When SrPb2MgCl8 in P2/m is calculated with r²SCAN shifted to the HSE06 gap+SOC, the refractive index at long wavelengths is 1.89, the electronic permittivity is 3.58, the refractive index at 589 nm is 1.95, the birefringence at long wavelengths is 0.036, the birefringence at 589 nm is 0.040 and the Abbe number is 21.
We ran r²SCAN on Sc4NiRu2In in R-3m and found that its volume is 17 Å³ per atom.